First-principles data

formula & space group & case & theory & remark & top zone-centre optical mode [cm-1] \\
\hline
BeCu4S4Te & R3m & - & PET-OMAD-S (machine-learned potential) & without LO-TO splitting & 527 \\
CsRb2TcO4 & I-4 & - & HSE06 & without LO-TO splitting & 819 \\
monoclinic ZnAg$_2$GeS$_3$Te & Cm & - & PBEsol & without LO-TO splitting & 357 \\
tetragonal Au$_2$CoSc$_3$ & P4/mmm & on the lattice of Sc3CoPd2 & HSE06 & without LO-TO splitting & 283 \\
rhombohedral AuCsH$_2$ & R-3m & - & PBEsol & doubtful: it relaxed to a cell whose proportions differ from the given one's by over 8%; without LO-TO splitting & 2063 \\
BaZnTe2O7 & Ama2 & - & r2SCAN & without LO-TO splitting & 787 \\
monoclinic ScCuBaSe$_3$ & P2$_1$/m & - & r2SCAN & without LO-TO splitting & 258 \\
H2HgF4 & C2/m & at 1.5 GPa & HSE06+D3 & doubtful: two programs disagree under rVV10; without LO-TO splitting & 2414 \\
tetragonal Al$_4$ScN$_5$ & I-4m2 & - & MACE-MPA-0 (machine-learned potential) & without LO-TO splitting & 814 \\
tetragonal Y$_2$MgSiN$_4$ & I-42m & - & MACE-MPA-0 (machine-learned potential) & without LO-TO splitting & 722 \\
TaCu3Al2 & P4/mmm & - & SevenNet-0 (machine-learned potential) & doubtful: it relaxed to a cell whose proportions differ from the given one's by over 8%; without LO-TO splitting & 230 \\
tetragonal BiY$_2$O$_2$ & I4/mmm & - & r2SCAN & without LO-TO splitting & 537 \\
B2 PdCu & Pm-3m & at 4 GPa & MEAM (force field) & without LO-TO splitting & 186 \\
monoclinic Rb$_2$Te$_5$ & C2/m & - & r2SCAN & without LO-TO splitting & 167 \\
FeS & P4/nmm & +2% uniaxial strain along [100] & rVV10 & without LO-TO splitting & 392 \\
tetragonal ZnSrCs$_2$I$_2$Br$_4$ & I4/mmm & - & r2SCAN & without LO-TO splitting & 164 \\
orthorhombic TaLi$_3$Se$_2$Te$_2$ & Cmm2 & +0.75% uniaxial strain along [010] & PBEsol & without LO-TO splitting & 386 \\
La2AgCu & Amm2 & - & MACE-MPA-0 (machine-learned potential) & without LO-TO splitting & 114 \\
cubic Cu$_4$AuHf & F-43m & +2% biaxial strain in the (001) plane & PBEsol & without LO-TO splitting & 332 \\
Au2BrI & P-421m & - & r2SCAN+D3(BJ) & without LO-TO splitting & 228 \\
tetragonal BiMgBaF & P4/nmm & - & PET-OMAD-S (machine-learned potential) & without LO-TO splitting & 258 \\
rhombohedral Hg$_2$Mg$_2$Se$_3$Te & R3m & - & PET-OMAD-S (machine-learned potential) & without LO-TO splitting & 299 \\
double perovskite La$_2$MgGeO$_6$ & - & at 20 GPa & PET-OMAD-S (machine-learned potential) & without LO-TO splitting & 809 \\
monoclinic TiZrSe$_4$ & P2/m & - & rVV10 & without LO-TO splitting & 264 \\